Simulation summary

## amorphous Hf0.53Al0.47O1.765
r2SCAN results
remark: a learned potential made the glass
static relative permittivity εr: 15.0